First-principles data

At the PBEsol level, GaAlN2 (R-3m) (-2% biaxial strain in the (0001) plane) shows an ε(0) of 25.
According to PBEsol, CdZnS2 (P3m1) (remark: doubtful) has an ε(0) of 10.
According to PBE+D3(BJ), HfZrS4 (P-3m1) (at 2 GPa) (remark: doubtful) has an ε(0) of 34.
At the PBE level, YScGaN3 (P3m1) shows an ε(0) of 59.